RbLaF4 (space group P4/mmm)
functional: PET-MAD-S 1.6 (machine-learned potential)
formation energy per atom: -4.0 eV atom⁻¹

GeInSbSe (space group P3m1)
functional: r2SCAN+D3(BJ)
V/N: 30 A^3/atom

rhombohedral LaSrSbS (space group R3m, No. 160)
functional: HSE06
density ρ: 4.984 g/cm³
average nearest-neighbour interatomic distance: 3.115 Å
lattice parameter a: 4.483 Å
lattice constant c: 21.85 Å
mean Sb-site bond distance (CN = 6): 3.218 Å

B7P2N3Sb2 (space group R3m)
functional: HSE06
theoretical band-gap energy: 0.0 eV

tetragonal Mg2NaRbP2 (space group P4mm, No. 99)
functional: PBEsol
remark: doubtful
total (electronic + ionic) dielectric constant: 14

monoclinic MgGe4O9 (space group C2, No. 5)
functional: r2SCAN+rVV10
harmonic mean of the directional hole effective masses: 5.175 m_e

monoclinic CuAuCs4As2 (space group C2/m, No. 12)
functional: PET-MAD-S 1.6 (machine-learned potential)
formation energy per atom: -0.5 eV atom⁻¹

triclinic InMnAgS3 (space group P1, No. 1)
functional: HSE06
theoretical band-gap energy: 1.7 eV